Formula; System; Functional; Remark; Mean Br-Zr ICOHP (added Br bonded to 2 Zr) [eV]; Mean Br-Zr bond order ICOBI (added Br bonded to 2 Zr)
ZrN(100) + 7.2 Br/nm² (adsorbed on the bare surface); 0.84 nm² slab cell; r²SCAN+rVV10; from a provisional projection; -2.68; 0.51